{"compound": "amorphous In-Ga-Zn-O (In:Ga:Zn = 3:2:1)", "system": "In atom (bonded to 5 O; 2.57 Å from the defect) at interstitial H (charge +1; as a hydroxyl; nearest metals In at 2.3 Å, In at 2.5 Å, In at 2.6 Å, Zn at 2.7 Å and In at 2.8 Å)", "method": "r2SCAN", "remark": "such values missed their lab check, which had only other elements; a learned potential made the glass", "quadrupole coupling constant C_Q of ¹¹⁵In [MHz]": 254, "η (EFG)": 0.37}